Simulation summary

CaH2GeO4 (I-42d) was studied in DFT-r2SCAN, where its m_e* equals 0.44 m_e.
ordered BeZn₁.₅Cd₀.₅Te₃ (P1, triclinic) was studied in DFT-PBE, where its m_e* equals 0.13 m_e.
Within DFT-PBEsol, ordered In₀.₅Ga₀.₅AlO₃ (R3, rhombohedral) is found to have a m_e* of 0.29 m_e.
ZrSnGeSiO₈ (P1̄, triclinic) was studied in DFT-PBEsol, where its m_e* equals 0.34 m_e.
Within DFT-r2SCAN, In5GaAl2P6Sb2 (Fmm2) is found to have a m_e* of 0.10 m_e.
Within DFT-PBE, MgTe (F-43m) is found to have a m_e* of 0.17 m_e.
Within DFT-PBEsol, altaite (lead telluride) is found to have a m_e* of 0.12 m_e. Experimentally, it has an electron mass of 0.21 m_e (halite, density-of-states).
Within PBE+D3(BJ), ordered TiNCl₀.₇₅Br₀.₂₅ (Fmm2, orthorhombic) (remark: doubtful) is found to have a m_e* of 0.34 m_e.
Within DFT-PBE, La₂BiAlO₆ (R3̄, rhombohedral) is found to have a m_e* of 0.87 m_e.
ordered In₀.₄Al₀.₆P₀.₂As₀.₈ (Imm2, orthorhombic) was studied in DFT-PBEsol, where its m_e* equals 0.08 m_e.
Within DFT-PBEsol, orthorhombic zinc chloride is found to have a m_e* of 0.44 m_e.
ordered Cd₀.₅Zn₀.₅S₀.₂₅Se₀.₇₅ (Pm, monoclinic) was studied in DFT-PBEsol, where its m_e* equals 0.09 m_e.
Within PBE+D3(BJ), a sheet of Hf3ZrS5Se3 (Pm) (1 layer) is found to have a m_e* of 0.34 m_e.
A two-dimensional (2D) nanosheet of AlCl₃ (aluminum chloride) (C2/m, monoclinic) (3 ML) was studied in r2SCAN+D4, where its m_e* equals 1.12 m_e.
Within r2SCAN+D3(BJ), a two-dimensional (2D) nanosheet of ordered H₂Mg₀.₅Cd₀.₅O₂ (C2/m, monoclinic) (1-layer slab) is found to have a m_e* of 0.55 m_e.
Ga2AlPAs2 (P3m1) was studied in DFT-PBE, where its m_e* equals 0.07 m_e.